First-principles data

At the r²SCAN+rVV10 level, Sr2AuO3 (No. 12) shows a formation enthalpy of -2.15 eV/atom.